α-quartz silica, vacancy–hafnium defect pair (v(O)–Hf(Si)), total magnetic moment 0 μB for q = +2 and 1 μB for q = +1, metastable configuration at q = +1; HSE06 (remark: it has rearranged away from the named sites; one charge is never the lowest (negative U); an unsure charge correction; one vibration describes it poorly; such barriers missed their lab check, and real ones can be far lower); Marcus capture barrier (hole capture at charge +1) 1.15 eV
corundum (alumina), phosphorus incorporated on the aluminum sublattice (P(Al)), total spin moment of 1 μB in the +1 charge state and 0 μB in the 0 charge state; DD-r2SCAN (remark: one charge is never the lowest (negative U); such barriers missed their lab check, and real ones can be far lower); Marcus capture barrier (electron capture at charge +1) 0.96 eV; Marcus capture barrier (hole capture at charge 0) 1.76 eV
m-hafnium oxide, nitrogen incorporated on the oxygen sublattice (N(O)), O site surrounded by 4 Hf atoms averaging 2.20 Å away, m_tot(q = 0) = 1 μB, m_tot(q = -1) = 0 μB, q = 0 not in its ground-state configuration; HSE06 (remark: one charge is never the lowest (negative U); the host also self-traps holes; such barriers missed their lab check, and real ones can be far lower); Marcus capture barrier (hole capture at charge -1) 0.01 eV
wurtzite gallium nitride [P63mc, hexagonal], germanium incorporated on the nitrogen sublattice (Ge(N)), total magnetic moment 0 μB for q = +5 and 1 μB for q = +4, metastable configuration at q = +4; HSE06 (remark: it has rearranged away from the named sites; the same atoms are lower as another defect; one charge is never the lowest (negative U); an unsure charge correction; from an extrapolated curve; such barriers missed their lab check, and real ones can be far lower); Marcus capture barrier (electron capture at charge +5) 0.17 eV; Marcus capture barrier (hole capture at charge +4) 0.04 eV
4H-silicon carbide, iron interstitial (Fe(i)), total magnetic moment 3 μB for q = +1 and 2 μB for q = 0, metastable configuration at q = +1; DD-r2SCAN (remark: such barriers missed their lab check, and real ones can be far lower); Marcus capture barrier (electron capture at charge +1) 1.18 eV; Marcus capture barrier (hole capture at charge 0) 1.25 eV
silicon-I, nitrogen interstitial (N(i)), total spin moment of 0 μB in the +1 charge state and 1 μB in the 0 charge state; HISS (remark: other motions may carry the capture; such barriers missed their lab check, and real ones can be far lower); Marcus capture barrier (electron capture at charge +1) 0.64 eV; Marcus capture barrier (hole capture at charge 0) 0.47 eV
monoclinic IGZO (InGaZnO4) [P2/m, monoclinic], vacancy–vacancy defect pair (v(O)–v(O)), cation-ordered cell, pair of O sites: 1 Ga + 3 In neighbours, average bond length 2.15 Å, and 1 Ga + 3 In neighbours, average bond length 2.15 Å, M = 1 μB at charge +3, M = 0 μB at charge +2; DD-r2SCAN (remark: one charge is never the lowest (negative U); such barriers missed their lab check, and real ones can be far lower); Marcus capture barrier (electron capture at charge +3) 0.23 eV; classical capture barrier from the configuration-coordinate curves (hole capture at charge +2) 0.23 eV; Marcus capture barrier (hole capture at charge +2) 0.24 eV